1. a free-standing (101) film of 6 cation layers cut from tetragonal (P42/nmc) ZrO2, indexed on a 3.6 × 3.6 × 5.2 Å cell, bare, doped with 2 Al for Zr and 1 O vacancy per 45 Å² cell, dopants in the second cation layer: r²SCAN on r²SCAN+rVV10 geometries (remark: not checked against measurements) E_sol (α-Al2O3 and m-ZrO2 references) 0.687 eV per Al, dopant-induced shift in the vacuum-level step ΔE_vac (dopant side minus far side) -0.77 eV
2. free-standing (001) slab of polar orthorhombic (Pca21) HfO2 with 6 cation layers, polar along c, 1×2 in-plane supercell, 2 ion pairs adsorbed (OH⁻ on the positive side, H⁺ on the negative side), 2 substitutional aluminum on hafnium sites and 1 oxygen vacancy per 52 Å² supercell, dopants in the cation plane nearest the negative polar surface: one-shot HSE06 on r²SCAN+rVV10 orbitals and geometries (remark: not checked against measurements) E_sol (α-Al2O3 and m-HfO2 references) -0.084 eV per Al